Relaxed structures from a DFT study of Na at the Σ3 (111)[1-10] symmetric tilt grain boundary in fcc Cu

They can include metastable forms and reference structures, such as a clean host or a free molecule. Learned potentials proposed many of the starting structures, and made any amorphous part.

A periodic cell (143 Cu and 1 Na atoms), relaxed in r2SCAN with the first 12 atoms held:
144
Lattice="7.5851 -4.3793 0 7.5851 4.3793 0 0 0 24.7719" pbc="T T T"
Cu 5.057 -2.19 0
Cu 7.585 -2.19 0
Cu 10.113 -2.19 0
Cu 1.264 0 0
Cu 3.793 0 0
Cu 6.321 0 0
Cu 8.849 0 0
Cu 11.378 0 0
Cu 13.906 0 0
Cu 5.057 2.19 0
Cu 7.585 2.19 0
Cu 10.113 2.19 0
Cu 6.314 -2.916 2.063
Cu 8.843 -2.916 2.062
Cu 2.522 -0.726 2.062
Cu 5.051 -0.726 2.063
Cu 7.579 -0.726 2.063
Cu 10.107 -0.726 2.063
Cu 12.635 -0.726 2.063
Cu 3.787 1.464 2.062
Cu 6.315 1.463 2.063
Cu 8.843 1.463 2.062
Cu 11.371 1.463 2.063
Cu 7.579 3.653 2.062
Cu 7.573 -3.642 4.118
Cu 3.78 -1.452 4.118
Cu 6.309 -1.453 4.122
Cu 8.838 -1.455 4.119
Cu 11.367 -1.453 4.122
Cu 2.518 0.737 4.118
Cu 5.046 0.737 4.121
Cu 7.574 0.736 4.122
Cu 10.102 0.735 4.121
Cu 12.63 0.737 4.121
Cu 6.311 2.927 4.119
Cu 8.838 2.925 4.118
Cu 5.034 -2.176 6.177
Cu 7.568 -2.18 6.177
Cu 10.1 -2.18 6.178
Cu 1.249 0.009 6.174
Cu 3.778 0.01 6.177
Cu 6.306 0.009 6.186
Cu 8.834 0.001 6.178
Cu 11.363 0.009 6.186
Cu 13.89 0.011 6.177
Cu 5.049 2.203 6.177
Cu 7.571 2.197 6.178
Cu 10.098 2.197 6.177
Cu 6.283 -2.897 8.22
Cu 8.83 -2.907 8.228
Cu 2.509 -0.719 8.229
Cu 5.031 -0.714 8.249
Cu 7.565 -0.726 8.25
Cu 10.095 -0.726 8.25
Cu 12.629 -0.714 8.25
Cu 3.792 1.482 8.221
Cu 6.309 1.475 8.25
Cu 8.83 1.45 8.221
Cu 11.351 1.475 8.249
Cu 7.565 3.661 8.228
Cu 7.521 -3.612 10.244
Cu 2.542 0.766 10.246
Cu 8.825 2.89 10.246
Cu 8.824 -1.474 10.326
Cu 3.743 -1.431 10.325
Cu 6.278 -1.44 10.305
Cu 11.371 -1.44 10.307
Cu 7.565 0.727 10.307
Cu 10.085 0.727 10.305
Cu 5.046 0.757 10.305
Cu 12.603 0.757 10.305
Cu 6.322 2.949 10.326
Cu 5.012 -2.164 12.386
Cu 7.503 -2.12 12.386
Cu 10.134 -2.12 12.387
Na 1.234 0.018 12.386
Cu 3.832 0.036 12.387
Cu 6.29 0.018 12.387
Cu 8.819 0.002 12.387
Cu 11.347 0.018 12.387
Cu 13.806 0.037 12.386
Cu 7.536 2.138 12.387
Cu 10.103 2.138 12.387
Cu 5.041 2.216 12.387
Cu 8.825 -1.474 14.447
Cu 3.743 -1.431 14.447
Cu 6.321 2.948 14.447
Cu 7.522 -3.613 14.529
Cu 6.279 -1.44 14.468
Cu 11.371 -1.441 14.467
Cu 7.566 0.727 14.467
Cu 10.086 0.726 14.468
Cu 2.543 0.765 14.527
Cu 5.046 0.756 14.468
Cu 12.605 0.757 14.468
Cu 8.826 2.89 14.527
Cu 8.831 -2.907 16.544
Cu 2.51 -0.719 16.544
Cu 5.031 -0.715 16.524
Cu 7.566 -0.727 16.523
Cu 10.095 -0.726 16.523
Cu 12.63 -0.714 16.523
Cu 6.309 1.474 16.523
Cu 11.352 1.475 16.524
Cu 7.565 3.66 16.544
Cu 6.283 -2.898 16.554
Cu 8.831 1.45 16.551
Cu 3.792 1.482 16.552
Cu 5.034 -2.176 18.596
Cu 7.568 -2.18 18.596
Cu 10.1 -2.18 18.595
Cu 1.249 0.009 18.599
Cu 3.778 0.011 18.595
Cu 6.305 0.009 18.586
Cu 8.834 0.001 18.595
Cu 11.363 0.009 18.586
Cu 13.89 0.011 18.596
Cu 5.049 2.203 18.595
Cu 7.571 2.197 18.595
Cu 10.097 2.197 18.595
Cu 7.573 -3.642 20.654
Cu 3.779 -1.452 20.654
Cu 6.308 -1.452 20.651
Cu 8.837 -1.454 20.654
Cu 11.367 -1.452 20.651
Cu 2.517 0.737 20.654
Cu 5.045 0.738 20.651
Cu 7.573 0.736 20.651
Cu 10.101 0.736 20.651
Cu 12.629 0.738 20.651
Cu 6.31 2.928 20.654
Cu 8.837 2.926 20.654
Cu 6.313 -2.915 22.709
Cu 8.842 -2.916 22.71
Cu 2.521 -0.725 22.711
Cu 5.05 -0.726 22.709
Cu 7.578 -0.726 22.709
Cu 10.107 -0.726 22.709
Cu 12.635 -0.725 22.709
Cu 3.786 1.465 22.71
Cu 6.314 1.464 22.709
Cu 8.842 1.463 22.71
Cu 11.37 1.464 22.709
Cu 7.578 3.654 22.71

A periodic cell (143 Cu and 1 Na atoms), relaxed in r2SCAN with the first 12 atoms held:
144
Lattice="7.5851 -4.3793 0 7.5851 4.3793 0 0 0 24.7719" pbc="T T T"
Cu 5.057 -2.19 0
Cu 7.585 -2.19 0
Cu 10.113 -2.19 0
Cu 1.264 0 0
Cu 3.793 0 0
Cu 6.321 0 0
Cu 8.849 0 0
Cu 11.378 0 0
Cu 13.906 0 0
Cu 5.057 2.19 0
Cu 7.585 2.19 0
Cu 10.113 2.19 0
Cu 6.314 -2.916 2.064
Cu 8.843 -2.916 2.062
Cu 2.522 -0.727 2.062
Cu 5.049 -0.726 2.061
Cu 7.578 -0.726 2.064
Cu 10.108 -0.728 2.061
Cu 12.637 -0.726 2.064
Cu 3.787 1.464 2.062
Cu 6.316 1.464 2.064
Cu 8.843 1.462 2.064
Cu 11.372 1.462 2.064
Cu 7.58 3.653 2.062
Cu 7.573 -3.642 4.119
Cu 3.781 -1.455 4.119
Cu 8.836 -1.453 4.119
Cu 11.368 -1.453 4.12
Cu 6.303 -1.449 4.118
Cu 2.518 0.736 4.116
Cu 5.046 0.737 4.119
Cu 7.574 0.736 4.127
Cu 10.103 0.728 4.119
Cu 12.631 0.736 4.127
Cu 6.317 2.93 4.119
Cu 8.839 2.924 4.12
Cu 5.035 -2.178 6.19
Cu 7.551 -2.17 6.162
Cu 10.097 -2.18 6.171
Cu 1.247 0.008 6.171
Cu 3.777 0.009 6.171
Cu 6.3 0.013 6.19
Cu 8.833 0.002 6.19
Cu 11.363 0.002 6.19
Cu 13.896 0.013 6.19
Cu 5.059 2.209 6.163
Cu 7.576 2.201 6.19
Cu 10.098 2.178 6.163
Cu 6.288 -2.898 8.249
Cu 8.789 -2.885 8.188
Cu 2.509 -0.762 8.19
Cu 7.55 -0.713 8.249
Cu 12.637 -0.714 8.25
Cu 3.81 1.492 8.19
Cu 6.313 1.481 8.248
Cu 8.833 1.455 8.25
Cu 11.355 1.455 8.248
Cu 5.017 -0.707 8.265
Cu 10.093 -0.743 8.266
Cu 7.586 3.673 8.266
Cu 7.492 -3.633 10.324
Cu 3.801 -1.506 10.324
Cu 6.295 -1.445 10.325
Cu 8.789 -1.388 10.324
Cu 11.388 -1.388 10.324
Na 2.504 0.744 10.33
Cu 5.1 0.745 10.324
Cu 7.56 0.744 10.324
Cu 10.089 0.742 10.325
Cu 12.617 0.744 10.324
Cu 6.297 2.934 10.325
Cu 8.792 2.873 10.324
Cu 5.038 -2.179 12.405
Cu 7.573 -2.183 12.393
Cu 6.302 0.01 12.405
Cu 8.818 0.031 12.405
Cu 11.347 0.031 12.404
Cu 13.863 0.011 12.405
Cu 5.007 2.195 12.392
Cu 7.543 2.2 12.404
Cu 10.083 2.229 12.392
Cu 10.082 -2.125 12.462
Cu 1.192 -0.006 12.462
Cu 3.805 -0.008 12.464
Cu 7.552 -3.63 14.486
Cu 3.768 -1.459 14.486
Cu 6.295 -1.445 14.469
Cu 8.815 -1.442 14.486
Cu 11.365 -1.442 14.485
Cu 2.505 0.743 14.476
Cu 5.043 0.75 14.486
Cu 7.561 0.743 14.473
Cu 10.09 0.74 14.469
Cu 12.618 0.743 14.473
Cu 6.3 2.934 14.469
Cu 8.827 2.921 14.485
Cu 6.3 -2.906 16.537
Cu 8.831 -2.909 16.536
Cu 2.51 -0.72 16.536
Cu 5.037 -0.719 16.534
Cu 7.563 -0.719 16.537
Cu 10.095 -0.721 16.534
Cu 12.627 -0.719 16.536
Cu 3.775 1.47 16.536
Cu 6.305 1.472 16.536
Cu 8.832 1.466 16.536
Cu 11.359 1.466 16.536
Cu 7.568 3.66 16.534
Cu 5.04 -2.18 18.594
Cu 7.569 -2.181 18.594
Cu 10.098 -2.181 18.594
Cu 1.249 0.009 18.594
Cu 3.777 0.009 18.594
Cu 6.304 0.009 18.594
Cu 8.834 0.008 18.594
Cu 11.361 0.007 18.594
Cu 13.891 0.009 18.594
Cu 5.042 2.199 18.594
Cu 7.57 2.199 18.594
Cu 10.098 2.198 18.594
Cu 7.573 -3.642 20.652
Cu 3.78 -1.453 20.653
Cu 6.308 -1.453 20.653
Cu 8.837 -1.453 20.652
Cu 11.365 -1.453 20.653
Cu 2.516 0.737 20.653
Cu 5.044 0.737 20.653
Cu 7.573 0.737 20.651
Cu 10.101 0.736 20.653
Cu 12.629 0.737 20.651
Cu 6.309 2.927 20.653
Cu 8.837 2.926 20.653
Cu 6.314 -2.916 22.709
Cu 8.842 -2.916 22.71
Cu 2.521 -0.726 22.71
Cu 5.05 -0.726 22.71
Cu 7.578 -0.726 22.709
Cu 10.106 -0.726 22.71
Cu 12.634 -0.726 22.709
Cu 3.785 1.464 22.71
Cu 6.314 1.463 22.71
Cu 8.842 1.464 22.709
Cu 11.371 1.464 22.71
Cu 7.578 3.653 22.71

A slab (144 Cu and 1 Na atoms), relaxed in r2SCAN with the first 12 atoms held:
145
Lattice="7.5851 -4.3793 0 7.5851 4.3793 0 0 0 35.64" pbc="T T F"
Cu 5.057 -2.19 18.85
Cu 7.586 -2.19 18.85
Cu 10.114 -2.19 18.85
Cu 1.265 0 18.85
Cu 3.793 0 18.85
Cu 6.322 0 18.85
Cu 8.85 0 18.85
Cu 11.378 0 18.85
Cu 13.907 0 18.85
Cu 5.057 2.189 18.85
Cu 7.586 2.189 18.85
Cu 10.114 2.189 18.85
Cu 5.057 -2.189 6.481
Cu 7.585 -2.189 6.481
Cu 10.114 -2.188 6.482
Cu 1.264 0.001 6.481
Cu 3.793 0.001 6.481
Cu 6.321 0.001 6.482
Cu 8.849 0.001 6.482
Cu 11.378 0.001 6.482
Cu 13.906 0.001 6.481
Cu 5.057 2.191 6.482
Cu 7.585 2.191 6.482
Cu 10.114 2.191 6.481
Cu 7.584 -3.647 8.523
Cu 3.791 -1.458 8.523
Cu 6.32 -1.458 8.523
Cu 8.848 -1.458 8.523
Cu 11.377 -1.458 8.523
Cu 2.527 0.732 8.523
Cu 5.056 0.732 8.523
Cu 7.584 0.732 8.523
Cu 10.112 0.732 8.523
Cu 12.641 0.732 8.523
Cu 6.32 2.921 8.523
Cu 8.848 2.922 8.523
Cu 6.323 -2.919 10.583
Cu 8.851 -2.919 10.582
Cu 2.53 -0.73 10.582
Cu 5.059 -0.73 10.583
Cu 7.587 -0.73 10.583
Cu 10.115 -0.73 10.583
Cu 12.644 -0.73 10.583
Cu 3.794 1.46 10.583
Cu 6.323 1.46 10.583
Cu 8.851 1.46 10.583
Cu 11.38 1.46 10.583
Cu 7.587 3.65 10.582
Cu 5.057 -2.189 12.648
Cu 7.585 -2.189 12.648
Cu 10.114 -2.189 12.648
Cu 1.264 0.001 12.648
Cu 3.793 0.001 12.648
Cu 6.321 0.001 12.648
Cu 8.849 0.001 12.648
Cu 11.378 0.001 12.648
Cu 13.906 0.001 12.648
Cu 5.057 2.191 12.648
Cu 7.585 2.191 12.648
Cu 10.114 2.191 12.648
Cu 7.584 -3.648 14.715
Cu 3.791 -1.458 14.715
Cu 6.32 -1.458 14.715
Cu 8.848 -1.458 14.715
Cu 11.376 -1.458 14.715
Cu 2.527 0.732 14.714
Cu 5.055 0.732 14.715
Cu 7.584 0.732 14.715
Cu 10.112 0.732 14.715
Cu 12.641 0.732 14.715
Cu 6.32 2.921 14.715
Cu 8.848 2.921 14.715
Cu 6.319 -2.918 16.779
Cu 8.847 -2.918 16.779
Cu 2.526 -0.728 16.779
Cu 5.055 -0.728 16.779
Cu 7.583 -0.728 16.779
Cu 10.111 -0.728 16.779
Cu 12.64 -0.728 16.78
Cu 3.79 1.462 16.779
Cu 6.319 1.462 16.78
Cu 8.847 1.462 16.779
Cu 11.375 1.462 16.779
Cu 7.583 3.651 16.78
Cu 6.321 -2.919 20.921
Cu 8.851 -2.92 20.919
Cu 2.53 -0.731 20.919
Cu 5.058 -0.729 20.92
Cu 7.586 -0.731 20.921
Cu 10.116 -0.731 20.921
Cu 12.644 -0.73 20.92
Cu 3.796 1.46 20.921
Cu 6.324 1.459 20.921
Cu 8.851 1.457 20.921
Cu 11.379 1.459 20.921
Cu 7.587 3.649 20.919
Cu 7.585 -3.649 22.981
Cu 3.794 -1.46 22.985
Cu 6.32 -1.459 22.988
Cu 8.852 -1.461 22.985
Cu 11.383 -1.459 22.988
Cu 2.533 0.731 22.981
Cu 5.062 0.731 22.988
Cu 7.587 0.726 22.988
Cu 10.116 0.726 22.988
Cu 12.641 0.731 22.988
Cu 6.324 2.919 22.985
Cu 8.851 2.916 22.982
Cu 7.583 -2.188 25.047
Cu 10.12 -2.188 25.047
Cu 1.267 -0.001 25.034
Cu 3.799 0.002 25.047
Cu 13.904 0.002 25.047
Cu 7.588 2.184 25.048
Cu 10.116 2.184 25.047
Cu 5.053 -2.187 25.057
Cu 6.323 -0.001 25.064
Cu 8.852 -0.007 25.058
Cu 11.38 -0.001 25.064
Cu 5.065 2.192 25.058
Cu 6.314 -2.915 27.107
Cu 8.849 -2.917 27.087
Cu 2.53 -0.729 27.086
Cu 5.052 -0.727 27.128
Cu 7.585 -0.734 27.128
Cu 10.113 -0.734 27.128
Cu 12.646 -0.727 27.128
Cu 3.799 1.465 27.107
Cu 6.325 1.463 27.128
Cu 8.849 1.453 27.107
Cu 11.373 1.463 27.128
Cu 7.584 3.65 27.087
Cu 7.584 -3.647 29.125
Cu 2.534 0.732 29.125
Cu 8.852 2.915 29.124
Cu 3.781 -1.452 29.18
Cu 6.32 -1.462 29.172
Cu 8.852 -1.477 29.181
Cu 11.383 -1.462 29.172
Cu 5.059 0.734 29.172
Cu 7.591 0.728 29.172
Cu 10.113 0.728 29.173
Cu 12.645 0.734 29.172
Cu 6.338 2.928 29.18
Na 1.266 -0.001 31.569

A slab (144 Cu and 1 Na atoms), relaxed in r2SCAN with the first 12 atoms held:
145
Lattice="7.5851 -4.3793 0 7.5851 4.3793 0 0 0 35.64" pbc="T T F"
Cu 5.057 -2.19 18.85
Cu 7.586 -2.19 18.85
Cu 10.114 -2.19 18.85
Cu 1.265 0 18.85
Cu 3.793 0 18.85
Cu 6.322 0 18.85
Cu 8.85 0 18.85
Cu 11.378 0 18.85
Cu 13.907 0 18.85
Cu 5.057 2.189 18.85
Cu 7.586 2.189 18.85
Cu 10.114 2.189 18.85
Cu 5.053 -2.188 6.481
Cu 7.582 -2.188 6.481
Cu 10.11 -2.188 6.481
Cu 1.261 0.002 6.481
Cu 3.789 0.001 6.481
Cu 6.317 0.001 6.481
Cu 8.846 0.001 6.481
Cu 11.374 0.001 6.481
Cu 13.903 0.002 6.481
Cu 5.053 2.191 6.481
Cu 7.582 2.191 6.481
Cu 10.11 2.191 6.481
Cu 7.58 -3.647 8.523
Cu 3.788 -1.457 8.523
Cu 6.316 -1.458 8.523
Cu 8.845 -1.458 8.523
Cu 11.373 -1.458 8.523
Cu 2.524 0.732 8.523
Cu 5.052 0.732 8.523
Cu 7.58 0.732 8.523
Cu 10.109 0.732 8.523
Cu 12.637 0.732 8.523
Cu 6.316 2.922 8.523
Cu 8.845 2.922 8.523
Cu 6.319 -2.919 10.582
Cu 8.848 -2.919 10.582
Cu 2.527 -0.729 10.582
Cu 5.055 -0.729 10.582
Cu 7.584 -0.729 10.582
Cu 10.112 -0.729 10.582
Cu 12.64 -0.729 10.582
Cu 3.791 1.46 10.582
Cu 6.319 1.46 10.582
Cu 8.848 1.46 10.582
Cu 11.376 1.46 10.582
Cu 7.584 3.65 10.582
Cu 5.054 -2.189 12.648
Cu 7.583 -2.188 12.648
Cu 10.111 -2.188 12.648
Cu 1.262 0.001 12.648
Cu 3.79 0.001 12.648
Cu 6.319 0.001 12.648
Cu 8.847 0.001 12.648
Cu 11.375 0.001 12.648
Cu 13.904 0.001 12.648
Cu 5.054 2.191 12.648
Cu 7.583 2.191 12.648
Cu 10.111 2.191 12.648
Cu 7.582 -3.648 14.714
Cu 3.789 -1.458 14.715
Cu 6.318 -1.458 14.715
Cu 8.846 -1.458 14.714
Cu 11.374 -1.458 14.714
Cu 2.525 0.732 14.714
Cu 5.053 0.732 14.715
Cu 7.582 0.732 14.715
Cu 10.11 0.732 14.715
Cu 12.639 0.732 14.715
Cu 6.318 2.921 14.715
Cu 8.846 2.921 14.714
Cu 6.318 -2.918 16.779
Cu 8.846 -2.918 16.779
Cu 2.525 -0.728 16.779
Cu 5.054 -0.728 16.779
Cu 7.582 -0.728 16.779
Cu 10.11 -0.728 16.779
Cu 12.639 -0.728 16.78
Cu 3.789 1.462 16.779
Cu 6.318 1.462 16.779
Cu 8.846 1.462 16.779
Cu 11.374 1.461 16.779
Cu 7.582 3.651 16.779
Cu 6.321 -2.92 20.92
Cu 8.851 -2.92 20.919
Cu 2.529 -0.732 20.92
Cu 5.057 -0.73 20.92
Cu 7.586 -0.73 20.92
Cu 10.116 -0.73 20.92
Cu 12.645 -0.73 20.92
Cu 3.795 1.46 20.92
Cu 6.322 1.459 20.921
Cu 8.851 1.458 20.92
Cu 11.379 1.459 20.921
Cu 7.587 3.648 20.92
Cu 7.585 -3.651 22.982
Cu 3.792 -1.461 22.988
Cu 6.319 -1.458 22.984
Cu 8.851 -1.459 22.982
Cu 11.383 -1.458 22.985
Cu 2.531 0.729 22.982
Cu 5.058 0.731 22.988
Cu 7.586 0.728 22.988
Cu 10.116 0.728 22.988
Cu 12.644 0.73 22.988
Cu 6.324 2.918 22.988
Cu 8.851 2.914 22.985
Cu 7.582 -2.188 25.038
Cu 10.12 -2.188 25.038
Cu 1.266 -0.006 25.038
Cu 5.054 -2.188 25.057
Cu 3.794 -0.001 25.053
Cu 6.318 0.001 25.057
Cu 8.851 -0.001 25.053
Cu 11.384 0.001 25.057
Cu 13.908 -0.001 25.053
Cu 5.062 2.192 25.057
Cu 7.588 2.184 25.057
Cu 10.114 2.184 25.057
Cu 6.317 -2.914 27.106
Cu 8.848 -2.919 27.072
Cu 2.525 -0.734 27.106
Cu 5.053 -0.728 27.127
Cu 7.579 -0.73 27.107
Cu 10.117 -0.729 27.107
Cu 12.643 -0.728 27.128
Cu 3.794 1.465 27.106
Cu 6.32 1.46 27.127
Cu 8.848 1.457 27.128
Cu 11.377 1.46 27.127
Cu 7.587 3.646 27.106
Cu 7.585 -3.651 29.126
Cu 8.851 -1.459 29.127
Cu 2.532 0.728 29.125
Cu 3.791 -1.458 29.172
Cu 6.331 -1.466 29.179
Cu 11.37 -1.466 29.179
Cu 5.055 0.73 29.172
Cu 7.587 0.726 29.172
Cu 10.114 0.725 29.172
Cu 12.646 0.73 29.172
Cu 6.325 2.921 29.172
Cu 8.851 2.929 29.179
Na 8.857 -2.932 31.571

A slab (143 Cu and 1 Na atoms), relaxed in r2SCAN with the first 12 atoms held:
144
Lattice="7.5851 -4.3793 0 7.5851 4.3793 0 0 0 35.64" pbc="T T F"
Cu 5.057 -2.19 18.85
Cu 7.586 -2.19 18.85
Cu 10.114 -2.19 18.85
Cu 1.265 0 18.85
Cu 3.793 0 18.85
Cu 6.322 0 18.85
Cu 8.85 0 18.85
Cu 11.378 0 18.85
Cu 13.907 0 18.85
Cu 5.057 2.189 18.85
Cu 7.586 2.189 18.85
Cu 10.114 2.189 18.85
Na 1.262 0.004 4.933
Cu 5.059 -2.187 6.478
Cu 7.573 -2.159 6.512
Cu 10.125 -2.159 6.511
Cu 3.82 0.002 6.511
Cu 6.32 0.004 6.476
Cu 8.848 0.007 6.478
Cu 11.376 0.004 6.477
Cu 13.877 0.001 6.512
Cu 5.053 2.193 6.478
Cu 7.567 2.169 6.511
Cu 10.129 2.171 6.511
Cu 7.599 -3.654 8.49
Cu 3.786 -1.452 8.53
Cu 6.315 -1.455 8.538
Cu 8.847 -1.459 8.531
Cu 11.378 -1.455 8.538
Cu 2.509 0.725 8.489
Cu 5.055 0.738 8.537
Cu 7.585 0.732 8.538
Cu 10.109 0.733 8.538
Cu 12.638 0.738 8.538
Cu 6.322 2.926 8.531
Cu 8.846 2.944 8.489
Cu 6.326 -2.92 10.583
Cu 8.85 -2.918 10.571
Cu 2.527 -0.726 10.571
Cu 5.057 -0.729 10.592
Cu 7.587 -0.725 10.592
Cu 10.113 -0.726 10.592
Cu 12.641 -0.729 10.592
Cu 3.787 1.459 10.583
Cu 6.319 1.463 10.592
Cu 8.849 1.469 10.583
Cu 11.379 1.463 10.591
Cu 7.586 3.653 10.571
Cu 7.587 -2.188 12.648
Cu 10.111 -2.188 12.647
Cu 1.264 0.002 12.638
Cu 3.79 0.001 12.648
Cu 13.908 0.002 12.647
Cu 7.584 2.194 12.647
Cu 10.113 2.195 12.648
Cu 5.059 -2.189 12.652
Cu 6.321 0.002 12.655
Cu 8.849 0.006 12.652
Cu 11.378 0.003 12.654
Cu 5.053 2.191 12.652
Cu 7.585 -3.648 14.713
Cu 3.792 -1.458 14.715
Cu 6.321 -1.458 14.716
Cu 8.848 -1.457 14.715
Cu 11.374 -1.458 14.716
Cu 2.525 0.731 14.713
Cu 5.054 0.732 14.716
Cu 7.584 0.734 14.717
Cu 10.112 0.734 14.716
Cu 12.642 0.731 14.716
Cu 6.319 2.922 14.714
Cu 8.848 2.923 14.713
Cu 6.32 -2.918 16.779
Cu 8.848 -2.917 16.78
Cu 2.527 -0.728 16.779
Cu 5.056 -0.728 16.78
Cu 7.584 -0.728 16.78
Cu 10.111 -0.728 16.781
Cu 12.64 -0.728 16.78
Cu 3.79 1.462 16.779
Cu 6.319 1.462 16.78
Cu 8.848 1.463 16.78
Cu 11.376 1.461 16.78
Cu 7.583 3.651 16.78
Cu 6.323 -2.921 20.921
Cu 8.852 -2.92 20.92
Cu 2.531 -0.731 20.92
Cu 5.059 -0.731 20.92
Cu 7.588 -0.731 20.92
Cu 10.115 -0.731 20.92
Cu 12.644 -0.731 20.92
Cu 3.795 1.459 20.921
Cu 6.323 1.459 20.921
Cu 8.852 1.459 20.921
Cu 11.38 1.459 20.92
Cu 7.587 3.648 20.92
Cu 7.589 -3.651 22.986
Cu 3.796 -1.461 22.985
Cu 6.324 -1.461 22.986
Cu 8.853 -1.462 22.985
Cu 11.381 -1.461 22.986
Cu 2.532 0.728 22.985
Cu 5.061 0.729 22.986
Cu 7.588 0.728 22.986
Cu 10.118 0.729 22.986
Cu 12.645 0.729 22.986
Cu 6.324 2.919 22.986
Cu 8.853 2.918 22.985
Cu 5.061 -2.191 25.051
Cu 7.589 -2.191 25.051
Cu 10.117 -2.191 25.051
Cu 1.268 -0.001 25.051
Cu 3.796 -0.001 25.051
Cu 6.325 -0.001 25.051
Cu 8.854 -0.001 25.051
Cu 11.382 -0.001 25.051
Cu 13.91 -0.001 25.051
Cu 5.061 2.189 25.051
Cu 7.589 2.188 25.051
Cu 10.117 2.189 25.05
Cu 6.323 -2.919 27.11
Cu 8.852 -2.919 27.11
Cu 2.531 -0.73 27.11
Cu 5.059 -0.73 27.11
Cu 7.588 -0.73 27.11
Cu 10.116 -0.73 27.11
Cu 12.645 -0.73 27.11
Cu 3.795 1.46 27.11
Cu 6.324 1.46 27.11
Cu 8.852 1.46 27.11
Cu 11.38 1.46 27.11
Cu 7.588 3.649 27.11
Cu 7.591 -3.651 29.152
Cu 3.797 -1.461 29.152
Cu 6.326 -1.46 29.152
Cu 8.854 -1.461 29.152
Cu 11.383 -1.461 29.152
Cu 2.534 0.729 29.152
Cu 5.062 0.729 29.152
Cu 7.59 0.729 29.152
Cu 10.119 0.729 29.151
Cu 12.647 0.729 29.152
Cu 6.326 2.919 29.152
Cu 8.854 2.918 29.153
